HSE06, on the structure from r2SCAN+U run on monoclinic Ni2Mn3O8 (C2/m) finished: high-frequency dielectric constant (HSE06) = 6.18
HSE06, on the structure from r2SCANh run on wolframite-type MgWO4 (P2/c) finished: high-frequency dielectric constant (HSE06) = 3.91
HSE06, on the structure from r2SCAN+rVV10 run on triclinic SiAsS (P-1) finished: high-frequency dielectric constant (HSE06) = 6.46
HSE06, on the structure from r2SCAN+rVV10 run on orthorhombic BaSn2O3 (Cmcm) finished: high-frequency dielectric constant (HSE06) = 4.72
HSE06, on the structure from r2SCANh run on BaW3O10 (P21/c) finished: high-frequency dielectric constant (HSE06) = 3.81
HSE06, on the structure from r2SCAN run on Mn3Si2Se6 (P-31c) finished: high-frequency dielectric constant (HSE06) = 7.06
HSE06, on the structure from r2SCAN run on Y3In2Ga3O12 garnet finished: high-frequency dielectric constant (HSE06) = 3.69
HSE06, on the structure from r2SCAN+rVV10 run on rhombohedral Sb2TeSe2 (R-3m) finished: high-frequency dielectric constant (HSE06) = 24.80